DFT results

With DFT (LDA), we obtain for neutral S on the As site in NiAsS (nickel arsenide sulfide) in P213 (24-atom supercell, referenced to the pure elements) (remark: doubtful: it includes the strain energy of another functional's geometry) an E_form of 0.09 eV.